First-principles data

HSE12s predicts that Fe2Co (P-3m1) (+2.4% biaxial strain in the (0001) plane) has a density of states within about 0.2 eV of the Fermi level of 0.348 states/eV per atom, a spin polarisation near the Fermi level of -42.22 % and a largest spin moment on one atom of 3.221 μB. MS-PBEl gives tetragonal RuPdSi (P4/nmm) (on the lattice of CoPdSi) a density of states within about 0.2 eV of the Fermi level of 0.872 states/eV per atom. HSEsol gives trigonal Sn3SSe2Te3 (P3m1) a density of states within about 0.2 eV of the Fermi level of 0.102 states/eV per atom. r2SCAN+SOC predicts that tetragonal Sr2InBi5 (I4/mmm) (started as Fmmm) has a density of states within about 0.2 eV of the Fermi level of 0.588 states/eV per atom and an energy relative to the I4/mmm structure of 0.00 meV/atom. vdW-DF-C09 predicts that Al4N2PSb (R3m) has a density of states within about 0.2 eV of the Fermi level of 0.186 states/eV per atom. r²SCAN predicts that tetragonal Ti5Ni3 (P4/mmm) (+2.4% biaxial strain in the (001) plane, other dimensions held) has a density of states within about 0.2 eV of the Fermi level of 1.013 states/eV per atom, an energy relative to the unstrained cell of 14.92 meV/atom and a mean in-plane stress, positive in tension of 7.308 GPa. GGA-PBEsol predicts that B2 NiMn (Pm-3m) (+2% uniaxial strain along [001], other dimensions held) has a density of states within about 0.2 eV of the Fermi level of 0.761 states/eV per atom, a mean Fermi velocity of 3.317 10⁵ m/s, a spin polarisation near the Fermi level of -64.44 %, a largest spin moment on one atom of 3.453 μB, an energy relative to the unstrained cell of 2.212 meV/atom and a uniaxial stress, positive in tension of 3.349 GPa. MS2 predicts that Ta2ZrTiSi4 (Pm) (on the lattice of Hf2ZrTiSi4) has a density of states within about 0.2 eV of the Fermi level of 0.510 states/eV per atom. LDA predicts that MnAu6Ag2 (C2/m) (-2.4% biaxial strain in the (100) plane) has a density of states within about 0.2 eV of the Fermi level of 0.301 states/eV per atom and a largest spin moment on one atom of 4.089 μB. LDA+SOC predicts that cubic Re3Ir (Pm-3m) (+1% biaxial strain in the (001) plane) has a density of states within about 0.2 eV of the Fermi level of 0.747 states/eV per atom and a mean Fermi velocity of 5.244 10⁵ m/s. MS-PBEl predicts that Ca2RuNbO6 (C2/m) has a density of states within about 0.2 eV of the Fermi level of 0.208 states/eV per atom, a spin polarisation near the Fermi level of -93.07 % and a largest spin moment on one atom of 0.803 μB. WC gives monoclinic AuSn4InSb4 (P2) (at 1.5 GPa) a density of states within about 0.2 eV of the Fermi level of 0.492 states/eV per atom. rev-vdW-DF2 gives monoclinic Sn2TiTe6 (C2/m) a density of states within about 0.2 eV of the Fermi level of 0.634 states/eV per atom. SG4 predicts that monoclinic Ir5Ni (Pm) (at 4 GPa) has a density of states within about 0.2 eV of the Fermi level of 1.309 states/eV per atom. r²SCAN gives cubic TiPt2Al (Fm-3m) a density of states within about 0.2 eV of the Fermi level of 0.748 states/eV per atom and a mean Fermi velocity of 4.291 10⁵ m/s. r²SCAN predicts that rhombohedral ordered Ti0.5Hf0.5N (R-3m) has a density of states within about 0.2 eV of the Fermi level of 0.390 states/eV per atom and a mean Fermi velocity of 6.454 10⁵ m/s. GGA-PBEsol predicts that trigonal zinc arsenide (Zn3As2) (P-3m1) (on the lattice of Zn3Sb2) has a density of states within about 0.2 eV of the Fermi level of 0.264 states/eV per atom, an elastic constant C11 of 52.32 GPa, an elastic constant C12 of 30.78 GPa, an elastic constant C13 of 1.38 GPa, an elastic constant C33 of 46.47 GPa and an elastic constant C44 of -23.47 GPa. GGA-PBEsol gives tetragonal Ti3Pd5 (P4/mmm) a density of states within about 0.2 eV of the Fermi level of 0.669 states/eV per atom, a shear modulus (Hill average) of 44.55 GPa, a Young's modulus (Hill average) of 123.7 GPa, an elastic constant C11 of 211.0 GPa, an elastic constant C12 of 197.4 GPa and an elastic constant C13 of 135.7 GPa. HSE predicts that rhombohedral PtCoO2 (R-3m) (-3% uniaxial strain along [1-100], other dimensions held) has a density of states within about 0.2 eV of the Fermi level of 0.064 states/eV per atom, an energy relative to the unstrained cell of 10.07 meV/atom and a uniaxial stress, positive in tension of -11.57 GPa. LDA gives ScCu4Sn (F-43m) a density of states within about 0.2 eV of the Fermi level of 0.661 states/eV per atom. GGA-PBEsol predicts that tetragonal ZrRu5Si4 (P4/mmm) (+2.25% shear strain between [001] and [100]) has a density of states within about 0.2 eV of the Fermi level of 0.396 states/eV per atom, an energy relative to the unstrained cell of 0.727 meV/atom and a shear stress of 0.914 GPa. mBEEF predicts that cubic TiIrCu4 (F-43m) has a density of states within about 0.2 eV of the Fermi level of 0.783 states/eV per atom. r²SCAN predicts that elpasolite Rb2NaNiF6 has a density of states within about 0.2 eV of the Fermi level of 0.477 states/eV per atom, a spin polarisation near the Fermi level of 100 % and a largest spin moment on one atom of 0.959 μB. GGA-PBEsol gives orthorhombic LaZn2 (Imma) (-0.75% biaxial strain in the (010) plane) a density of states within about 0.2 eV of the Fermi level of 0.787 states/eV per atom and an energy relative to the unstrained cell of 1.050 meV/atom.